Calculated properties

When W_Si near the SiO2/Si3N4 interface (z = 1.2 Å into a-SiO2 (z = 0 at interface 2), bonding neighbors: 1 N, 3 O) is calculated with HSE06 (remark: one site in one model; a metastable level; includes a wider rearrangement of the stack; not converged with the cell's size; this method missed its lab check), the (-1/-2) charge transition level above the VBM of amorphous Si3N4 is 3.44 eV, the depth of the (-1/-2) defect level below the conduction band edge of amorphous Si3N4 is 1.00 eV, the (-1/-2) charge transition level above the VBM of amorphous SiO2 is 5.78 eV and the depth of the (-1/-2) defect level below the conduction band edge of amorphous SiO2 is 1.69 eV. We ran harmonic transition-state theory on RPBE//rev-vdW-DF2 on CH3NC(CH2)N* → CH3NC(CH)N* + H* on Al/Cu-terminated θ-CuAl2(101) and found that its log10 of the rate constant of the forward reaction in s⁻¹ at 200 °C is 3.4, its log10 of the rate constant of the forward reaction in s⁻¹ at 300 °C is 5.2, its log10 of the rate constant of the forward reaction in s⁻¹ at 400 °C is 6.4 and its log10 of the reverse rate constant in s⁻¹ at 300 °C, per site at unit coverages is 3.1. When the band of the bend of OH bonded to Hf and Si (mixed with the Si-O stretch of O bonded to Hf and Si; one mode per cell) at the reacting site after the step O-HfCl2(OH)* + H2O → O-HfCl(OH)2* + HCl (earlier: HfCl4 binds at O-H and loses Cl as HCl, then H2O replaces the grafted group's Cl with OH, releasing HCl) on hydroxylated (101) face of α-cristobalite SiO2 with 4.9 OH nm⁻² present as single silanols (computational cell 1.6 nm² in area) is calculated with r2SCAN+rVV10 (remark: such values missed their lab check in r2SCAN+rVV10; the product may have lower forms), the wave number (harmonic) is 1047 cm^-1. When the reaction (CH3)3CNH2* → CH3C(CH2)(CH3)NH2* + H* on Mo(110) precovered with 2.7 CH2CHCH2 per nm² (1.12 nm² cell) is calculated with harmonic transition-state theory on rev-vdW-DF2 (remark: this method missed its lab check on clean surfaces' barriers; may be too fast, as any rise to the separated fragments isn't counted), the log10 of the rate constant of the forward reaction in s⁻¹ at 200 °C is 7.0, the log10 of the rate constant of the forward reaction in s⁻¹ at 300 °C is 7.9 and the log10 of the rate constant of the forward reaction in s⁻¹ at 400 °C is 8.6.